With rVV10, we obtain for the neutral molybdenum vacancy in TiMo₂TaS₈ [No. 187] (36-atom cell) an average outward relaxation of the first-neighbor shell around the defect of 0.035 Å and a maximum atomic displacement in the host lattice of 0.354 Å.

With PET-MAD-S 1.6 (machine-learned potential), we obtain for the neutral rhodium vacancy in TaNbMoRh [No. 216] (32-atom cell, from the pure elements) a ΔE_f of 2.8 eV.

Calculations on CoAg₃Ti₂Al₂ [No. 21] with MACE-MPA-0 (machine-learned potential) (remark: doubtful: the cell and its end members may not have kept one structure) yield an alloy formation enthalpy from the C222 parent compounds CoAg₃Al₄ and CoAg₃Ti₄ of -71.08 meV/atom.

With HSE06 hybrid DFT, we obtain for the (100) face of Fe₅Ga [No. 65] (5.9 Å film) a near-Fermi-level density of states (DOS, window half-width ≈ 0.2 eV) of 0.322 states/eV per atom, a spin polarisation of the electronic states near the Fermi level of -31.87 % and a max. atomic spin moment m_s of 3.223 Bohr magnetons.